Calculated properties

[DD-PBE0 on HSE06 geometries] α-alumina (R-3c, #167), defect pair of a Cu interstitial defect and a N-on-O substitution, charge +1, spin 1/2, about C1 symmetry, nucleus: Al with 5 O at 1.87 to 1.98 Å and 1 N at 1.99 Å, 3.6 Å from the atom with the most spin (remark: the isotropic part lacks core polarization): isotropic ²⁷Al hyperfine coupling a = 15.5 MHz, axial ²⁷Al hyperfine coupling b (A∥ = a + 2b) = 1.84 MHz